RPBE run on diffusion of Hf along the Σ11 (113)[1-10] symmetric tilt GB in fcc Rh (remark: the same calculation in r2SCAN missed its lab check) finished: E_seg relative to the most stable bulk Rh site (negative = bound) = -0.22 eV